{"compound": "Al2O3 on 4H-SiC(0001)", "system": "interstitial H (charge -1; 2.8 Å into the amorphous Al2O3 from the interface at the Si face (0001) of 4H-SiC; nearest its centre are H at 0.0 Å, Al at 1.8 Å and Al at 1.8 Å) in a stack", "method": "PBEsol on HSE06 geometries", "remark": "atoms' shifts narrowly missed their lab check; one small model of the interface; includes a wider rearrangement of the stack; atoms move off their sites", "defect-induced initial-state Al 2p core-level shift for one atom 3.5 Å from the defect center [eV]": 0.25, "defect-induced initial-state O 1s binding-energy shift for one atom 3.6 Å from the defect center (lower-valued of 2 site types at that distance) [eV]": -0.68, "defect-induced initial-state O 1s binding-energy shift for one atom 3.6 Å from the defect center (higher-valued of 2 site types at that distance) [eV]": -0.50}
{"compound": "monoclinic HfO2(001) sandwiched between Ti3AlC(001) electrodes", "system": "interstitial O (1.9 Å into the monoclinic HfO2(001) from the electrode's outer plane; nearest its centre are O at 0.0 Å, Al at 1.9 Å and Hf at 2.0 Å) in a stack", "method": "PBEsol on r2SCAN geometries", "remark": "atoms' shifts narrowly missed their lab check; one small model of the interface; the stack's own moments are left out", "defect-induced initial-state Al 2p core-level shift for one atom 1.9 Å from the defect center [eV]": 0.31, "defect-induced initial-state Hf 4f core-level shift for one atom 2.0 Å from the defect center [eV]": -0.14, "defect-induced initial-state Hf 4f core-level shift for one atom 2.2 Å from the defect center [eV]": 0.01, "mean initial-state O 1s core-electron binding energy shift (ΔCEBE) induced by the defect on 2 atoms lying 2.6 Å from its centre [eV]": -0.18, "defect-induced initial-state O 1s core-level shift for one atom 2.8 Å from the defect center [eV]": 0.02, "defect-induced initial-state O 1s core-level shift for one atom 2.9 Å from the defect center [eV]": -0.07}
{"compound": "amorphous Al2O3 film on amorphous In3GaZn2O8", "system": "O vacancy with added N (charge +3; spin moment 2 μB; 1.1 Å into the amorphous In3GaZn2O8 from the interface; nearest its centre are N at 0.0 Å, O at 1.2 Å and Al at 1.9 Å) in a stack", "method": "PBEsol on HSE06 geometries", "remark": "atoms' shifts narrowly missed their lab check; one small model of the interface; includes a wider rearrangement of the stack; atoms move off their sites", "defect-induced initial-state Al 2p core-level shift for one atom 3.5 Å from the defect center [eV]": 0.99, "defect-induced initial-state Zn 2p core-level shift for one atom 3.5 Å from the defect center [eV]": 0.16, "defect-induced initial-state Al 2p core-level shift for one atom 3.6 Å from the defect center [eV]": 1.15}
{"compound": "amorphous Al2O3 film on amorphous InGaZnO4", "system": "O vacancy with added N (charge -1; 1.8 Å into the amorphous Al2O3 from the interface; nearest its centre are N at 0.0 Å, Al at 1.8 Å and Al at 1.8 Å) in a stack", "method": "PBEsol on HSE06 geometries", "remark": "atoms' shifts narrowly missed their lab check; one small model of the interface", "defect-induced initial-state Al 2p core-level shift for one atom 3.4 Å from the defect center [eV]": -0.38, "defect-induced initial-state O 1s core-level shift for one atom 3.6 Å from the defect center [eV]": -0.63}
{"compound": "amorphous Al2O3 layer on a bixbyite-structured In2O3(001) substrate", "system": "O vacancy with added Cl (charge +1; 2.1 Å into the amorphous Al2O3 from the interface; nearest its centre are Cl at 0.0 Å, Al at 2.2 Å and Al at 2.4 Å) in a stack", "method": "PBEsol on HSE06 geometries", "remark": "atoms' shifts narrowly missed their lab check; one small model of the interface; includes a wider rearrangement of the stack", "defect-induced initial-state Al 2p core-level shift for one atom 2.2 Å from the defect center [eV]": 0.41, "defect-induced initial-state Al 2p core-level shift for one atom 2.4 Å from the defect center [eV]": 0.58, "defect-induced initial-state O 1s core-level shift for one atom 2.6 Å from the defect center [eV]": 0.31, "change in O 1s binding energy on introducing the defect (initial-state model, 2-atom average for the lower-valued of 2 kinds of site 2.9 Å from the defect centre) [eV]": 0.26, "mean defect-induced chemical shift of the oxygen 1s binding energy (initial state, 2 atoms, higher-valued of 2 environments at 2.9 Å from the defect centre) [eV]": 0.38, "defect-induced initial-state Al 2p core-level shift for one atom 2.9 Å from the defect center [eV]": 0.43}
{"compound": "Al2O3/In-terminated InP(001)", "system": "P on In's site (charge 0; 0.4 Å into the InP from the interface; nearest its centre are P at 0.0 Å, O at 1.5 Å and O at 1.7 Å) in a stack", "method": "PBEsol on HSE06 geometries", "remark": "atoms' shifts narrowly missed their lab check; one small model of the interface; this charge may be bound only by the small cell", "defect-induced initial-state Al 2p core-level shift for one atom 3.2 Å from the defect center [eV]": 0.59, "defect-induced initial-state O 1s core-level shift for one atom 3.3 Å from the defect center [eV]": 0.16, "defect-induced initial-state O 1s binding-energy shift for one atom 3.5 Å from the defect center (lower-valued of 2 site types at that distance) [eV]": -0.02, "defect-induced initial-state O 1s binding-energy shift for one atom 3.5 Å from the defect center (higher-valued of 2 site types at that distance) [eV]": 0.25, "defect-induced initial-state In 3d core-level shift for one atom 3.6 Å from the defect center [eV]": 0.56, "defect-induced initial-state In 3d core-level shift for one atom 3.7 Å from the defect center [eV]": 0.09}